r2SCAN+rVV10 gives P63/mmc Mo2GaC(0001) on P63/mmc MgMoN2(10-10) (remark: this method failed a lab check: work of separation) a work of separation of 2.21 J/m².

r2SCAN+rVV10 gives a film of Pa-3 PdAs2(111) on P63/mmc BN(0001) (remark: this method failed a lab check: work of separation) a work of separation of 0.40 J/m².